substitutional nitrogen impurity (N_O) in an amorphous oxide of In and Ga in the atomic ratio 3:1 by hybrid DFT (HSE06) (remark: a learned potential made the glass; not checked against measurements, and a related check on crystals missed; a single hole may be bound too weakly) => standard deviation over sites of the effective correlation energy U 0.53 eV
substitutional N at the O site in a-InGaZnO with In:Ga:Zn = 10:1:1 by hybrid DFT (HSE06) (remark: a learned potential made the glass; not checked against measurements, and a related check on crystals missed; a single hole may be bound too weakly) => standard deviation over sites of the effective correlation energy U 0.55 eV
nitrogen substituting for oxygen in amorphous InGaZnO4 with a low density of 5.24 g/cm³ by DFT (r2SCAN) (remark: a learned potential made the glass; not checked against measurements, and a related check on crystals missed; a single hole may be bound too weakly) => standard deviation over sites of the effective correlation energy U 0.46 eV
N on O's site in amorphous In-Ga-Zn oxide (In:Ga:Zn = 1:4:1) by hybrid DFT (HSE06) (remark: a learned potential made the glass; not checked against measurements, and a related check on crystals missed; a single hole may be bound too weakly) => standard deviation over sites of the effective correlation energy U 0.61 eV
substitutional nitrogen impurity (N_O) in an amorphous oxide of In and Zn in the atomic ratio 5:1 by DD-PBE0 (remark: a learned potential made the glass; not checked against measurements, and a related check on crystals missed; a single hole may be bound too weakly) => standard deviation over sites of the effective correlation energy U 0.52 eV
substitutional N at the O site in a-InGaZnO with In:Ga:Zn = 3:1:1 by DFT (r2SCAN) (remark: a learned potential made the glass; not checked against measurements, and a related check on crystals missed; a single hole may be bound too weakly) => standard deviation over sites of the effective correlation energy U 0.34 eV
interstitial O in non-crystalline In-Zn oxide of metal ratio In:Zn = 1:5 by HSE06 (relaxed in HSE06) (remark: a learned potential made the glass; not checked against measurements, and a related check on crystals missed) => standard deviation over sites of the effective correlation energy U 0.27 eV
oxygen interstitial defect in amorphous In-Ga-Zn oxide of metal composition In:Ga:Zn = 3:2:1 by HSE06 (relaxed in HSE06) (remark: a learned potential made the glass; not checked against measurements, and a related check on crystals missed) => standard deviation over sites of the effective correlation energy U 0.48 eV